* 4H-SiC, P_C–As_Si, on the hexagonal site of C and the quasi-cubic site of Si, net spin 0 μB at charge +2 and 1 μB at charge +1, in a metastable form at charge +2: HSE06 + one-dimensional multiphonon theory (remark: the same atoms are lower as another defect; one charge is never the lowest (negative U); the pair isn't bound at some charges; from an extrapolated curve; near or past the s-wave limit, so it only shows fast capture; such values missed their lab check badly, and real capture can be far faster) σ_n (direct multiphonon, 300 K, q = +2) 9.7e-13 cm², σ_n (direct multiphonon, 150 K, q = +2) 2e-12 cm², σ_n (direct multiphonon, 450 K, q = +2) 6.1e-13 cm², nonradiative electron capture coefficient at 300 K, direct multiphonon emission, for a center initially in charge state +2 1.9e-05 cm³/s, E_σ for electron capture near 300 K, initial charge state q = +2 -0.03 eV
* amorphous indium-gallium oxide (1:1 In:Ga), Ga atom (bonded to 5 O at 1.84 to 2.24 Å), defect-free, quenched sample 5: r2SCAN with semicore states (remark: such values missed their lab check; a learned potential made the glass) gallium-71 quadrupolar coupling C_Q -18.0 MHz
* short-circuited CoSi₂/o-Hf₀.₅Zr₀.₅O₂/CoSi₂ heterostructure (polar Pca2_1 phase, Si-terminated electrodes, all layers (001)-oriented), 8 cation planes thick, ordered alloy, fluorite-type CoSi2 strained to fit the film, abrupt single-domain model, polarization counted from cubic fluorite, with 1/2 O removed for each outermost cation at its top interface, polarized away from the top interface: PBEsol with a finer k-mesh on r2SCAN+rVV10 geometries (remark: the same calculation in HSE06 missed its lab check; the electrode is strained by up to 5.1%) electron Schottky barrier height with polarization pointing away from the interface 1.49 eV, conduction-band offset from the electrode Fermi level (P toward the interface) 1.38 eV, depth of the valence-band maximum below the electrode Fermi level (P away from the interface) 2.55 eV, p-type Schottky barrier with polarisation pointing towards the interface 2.65 eV
* ordered AlSb₀.₇₅As₀.₂₅ in P-43m, #215, P_Al center, an ordered alloy: HSE q_min (lowest stable charge state) 0.00 e
* bilayer of MoSiGeN4 (N-Si-N-Mo-N-Ge-N from the bottom) on MoSi2N4 in AbBcBbA CaAbAaC stacking, sites lettered from the bottom, anions in capitals, strained to a common lattice: HSE06-D3(BJ) on r2SCAN+rVV10 geometries (remark: not checked against measurements) change in electrostatic potential from the bottom vacuum to the top vacuum -726.4 mV
* Mn substitution for Si at the Si-terminated NiSi₂(111) ∥ O-terminated α-quartz SiO₂(0001) CSL interface, one solute atom per 0.88 nm², matched at 7:4 surface cells, rotated by 19.1°, SiO2 strained by 2.4% and 2.4%: r²SCAN (remark: not checked against measurements; an idealized interface, with no sites tried inside the SiO2; the partner has distorted; the conductor would break within itself first; the bare oxygen-rich face may have a lower form) fracture-surface segregation energy of a substitutional solute relative to bulk NiSi₂, solute on the NiSi₂ side (negative if bound) 0.01 eV
* bare GaAs(111)A(2×2) slab, reaction InCl(g) → InCl* (adsorption of a growth species), 1.66 nm² cell: HSE06-D3(BJ)//r2SCAN+rVV10 (remark: not checked against measurements) ΔE_ads (negative when energetically favorable) -0.83 eV
* amorphous In-Ga-Zn oxide (In:Ga:Zn = 2:1:3), O atom (bonded to 2 In and 2 Zn at 1.98 to 2.22 Å), defect-free, quenched sample 7: LAK on r2SCAN geometries (remark: such values missed their lab check; a learned potential made the glass) nuclear quadrupole coupling constant C_Q of ¹⁷O -2.75 MHz